DFT results

DFT-HSE06 predicts that CsRbSbF₅ in Amm2, #38 has a calculated band gap of 6.08 eV. SCAN predicts that ordered Ga₀.₄Al₀.₆P₀.₆As₀.₄ in Imm2, #44 (remark: doubtful: it includes the strain energy of another functional's geometry) has an energy of formation of -0.57 eV per atom. DFT-r2SCAN predicts that ordered AlP₀.₄As₀.₆ in C2, #5 has a mean distance from As to its 4 nearest neighbours of 2.452 Å. DFT-r2SCAN gives Mo₂Ru₂CN in Pm, #6 a resistivity at 300 K of 51.7 μΩ cm. DFT-PBEsol predicts that intermetallic Ti₃Cu₂ in I4/mmm, #139 (at 2 GPa) has a lowest optical phonon at the zone centre (negative if imaginary) of 156.4 cm⁻¹. PET-OMat-S (machine-learned potential) gives Ga₅AlPBi₅ in P3m1, #156 (remark: without LO-TO splitting) a top optical phonon of 301 cm⁻¹. DFT-HSE06 gives the sodium zirconium bismuth telluride NaZr₂BiTe₂ in R3̄m, #166 (remark: without LO-TO splitting) a top optical phonon of 198 cm⁻¹. DFT-r2SCAN predicts that Cs2TlInTe2 in Pm has a volume of 45.8 Å³ per atom. WC predicts that CsCl-type RhIn in Pm-3m (-1% biaxial strain in the (001) plane) has a density of states within about 0.2 eV of the Fermi level of 0.478 states/eV per atom and a mean Fermi velocity of 4.804 10⁵ m/s. WC gives half-Heusler ScAuPb (remark: doubtful: the gap is so narrow that the bands may be crossed or inverted) a calculated smallest direct gap of 0.101 eV. r²SCAN+D3(BJ)-ATM+SOC predicts that Mo₆B₃C in Amm2, #38 (ε_biax = -0.5% in the (001) plane) has a volume of 11.1 Å³ per atom. r²SCAN+SOC predicts that Y₂Fe₂CSi₂ in C2/m, #12 (at 6 GPa) has a volume of 14.7 Å³ per atom.